rev-vdW-DF2 run on NH3 adsorbed on Mo(321) precovered with 6.3 I per nm², 1.11 nm² cell finished: nearest surface Mo distance from adsorbate N = 2.28 Å, internal N-H bond length of the adsorbate = 1.03 Å